Calculated properties

rev-vdW-DF2 gives Co₄NiSi₁₀ in I4/mmm (remark: doubtful: it includes the strain energy of another functional's geometry) a formation energy of -0.46 eV per atom.
PBEsol predicts that Na substituting for Ga in wurtzite GaN in P63mc (1 in 18) (remark: doubtful) has an extinction coefficient at 193 nm of 1.305.